DFT results

r2SCAN+rVV10 run on a-SiO2 with 4.1 F atoms/nm², etch step (*O)2SiF2 + CF4(g) → (*O)SiF3 + *OCF3 (CF4 breaking the Si-O back bond; once the site has reacted with 1 HF), at the Si that starts bonded to F at 1.56, F at 1.57, O at 1.60 and O at 1.60 Å, whose 1.60 Å bond breaks, 1.45 nm² cell (remark: one patch of a glass that a learned potential made; one site of one small amorphous model; the surface is metastable, as it has a lower form) finished: Si-F distance at the transition state (a bond that the reaction forms) = 1.70 Å, O-C distance at the transition state (a bond that the reaction forms) = 2.43 Å, scissile F–C bond length in the transition structure = 2.27 Å, scissile Si–O bond length in the transition structure = 1.72 Å